Calculated properties

compound	space group	case	method	remark	result	measured
HfZr₃Zn₈	P3m1, No. 156	-	GGA-PBEsol	-	electronic density of states near the Fermi level (within about 0.4 eV) 0.948 states/eV per atom	-
Ta₁₁Nb	C2/m, No. 12	neutral vacant Ta site (site 3 of 5), supercell of 36 atoms	GGA-PBEsol	-	electronic density of states near the Fermi level (within about 0.4 eV) 1.282 states/eV per atom	-
HfNiAuAl	P-3m1	(10-10) surface, 3.7 Å film	r²SCAN	-	electronic density of states near the Fermi level (within about 0.2 eV) 0.738 states/eV per atom	-
TiWCu	-	(100) thin film, ca. 8 Å thick, in the ordered crystal's own setting, outermost Cu sites occupied by Ni	GGA-PBEsol	-	work function Φ 3.93 eV	-
Fe	P6/mmm	-	r²SCAN	-	electronic density of states near the Fermi level (within about 0.4 eV) 0.867 states/eV per atom; spin polarization P close to the Fermi level -55.56 %; highest spin moment of any atom 2.707 μ_B	Fe (γ (fcc), Fm-3m): ordered moment = 0.7 μB (for Fe, approximate, metastable γ-Fe at low temperature)
Ag₂B₂SSe₃ (100) surface	C2, No. 5	13.5-Å-thick slab	vdW-DF-cx	-	calculated electronic band gap 1.77 eV	-
A15 Ti₃Pd	-	vanadium dopant on a Ti site, 1 out of 24	BEEF-vdW	-	electronic density of states near the Fermi level (within about 0.4 eV) 1.337 states/eV per atom	-
ZrNb₂Fe₉	R3̄m, No. 166	neutral N at an interstitial site, supercell of 36 atoms	GGA-PBEsol	-	largest displacement magnitude among host-lattice atoms 0.280 Å	-
Zr₃Ti₂N₅	I4/mmm, No. 139	neutral Ti on the Zr site (site 2 of 2), relative to the pure elements, supercell of 50 atoms	r2SCAN+D3(BJ)-ATM	doubtful: it includes the strain energy of another functional's geometry	E_f 0.14 eV	-
Hf₃GeN₂	P6₃/mmc, No. 194	neutral vacant Hf site (6-fold site), relative to the pure elements, supercell of 48 atoms	GGA-PBEsol	doubtful	E_f 3.13 eV	-
BaMgAg	P4/nmm	(100) surface, 7.0 Å film	HSE12s	-	work function Φ 2.74 eV	-
Ga₄B₃As₇	Cm, No. 8	neutral vacant As site (site 6 of 7), relative to the pure elements, supercell of 42 atoms	optB88-vdW	doubtful: it includes the strain energy of another functional's geometry	E_f 1.31 eV	-
MgPtIn₄ (100) surface	I4/mcm, No. 140	3.4-Å-thick slab	MACE-MPA-0 (machine-learned potential)	-	E_surf 0.57 J m⁻²	-
CaPb₄Te₄Se	I4/m, No. 87	-	GGA-PBEsol	-	atomic volume 32.1 Å^3/atom	-
Ca₂Ag₃In₂ (100) surface	C2/m, No. 12	10.2-Å-thick slab	r²SCAN	-	work function Φ 3.40 eV	-
CuGaAl (100) surface	P4/nmm, No. 129	10.2-Å-thick slab	PET-OMat-S (machine-learned potential)	-	E_surf 1.05 J m⁻²	-
PbSnS2	P-3m1	(10-10) surface, 8.3 Å film	PET-OMat-S (machine-learned potential)	doubtful: the cells may differ in a second way, such as a distortion that only some of them made, so their differences needn't come from the stated change	E_surf 0.31 J m⁻²	-
Mg₂TeO₅	C2/c, No. 15	neutral Mg on the Te site, supercell of 48 atoms	optB86b-vdW	doubtful	calculated width of the largest electronic gap close to EF 2.021 eV	-
Rh₃Ga (100) surface	I4/mmm, No. 139	3.8-Å-thick slab	r²SCAN	-	E_surf 2.22 J m⁻²	-
Ti2Al5	P-1	neutral N interstitial, 28-atom cell, Al-rich	PET-OMat-S (machine-learned potential)	-	E_f -1.61 eV	-
Fe13Ge3	Pm-3m	-	PBEsol+DMFT	-	long-time d-shell moment in the paramagnet (maximum over sites) 2.422 μ_B; largest instantaneous d-electron local moment 2.651 μ_B	-
Yb₅Si₃ (101̄1) surface	P6₃/mcm, No. 193	4.8-Å-thick slab	GGA-PBEsol	-	calculated electronic band gap 0.00 eV	-
MgSc₂Zn	P4/mmm, No. 123	neutral Sc on the Zn site, supercell of 32 atoms	GAM	-	electronic density of states near the Fermi level (within about 0.4 eV) 1.058 states/eV per atom	-
MnRh2S4	I41/amd	-	AM05+U	-	highest spin moment of any atom 4.415 μ_B	-